First-principles data

DFT-HSE06 run on C (space group Fd-3m), Ni on C's site, charge -2, spin 1, about C3v symmetry, nucleus: Ni with 4 C at 1.77 to 1.78 Å, part of the defect and with the most spin (remark: transition-metal guests' couplings missed their lab check; the orbital term is left out, and may be large) finished: ⁶¹Ni anisotropic hyperfine interaction constant b (A_∥ = a + 2b) = 25.9 MHz
ωB97X-D3(BJ) run on reactant complex of the gas-phase ligand exchange Ir(Me-amd)(CO)2 + AlCl3 → IrCl(CO)2 + Al(Me-amd)Cl2, singlet; Me-amd: N,N'-dimethylacetamidinate finished: entropy relative to the separated reactants at 298 K and 1 bar = -195.1 J/(mol K), Hirshfeld charge of the first reactant fragment = 0.37 e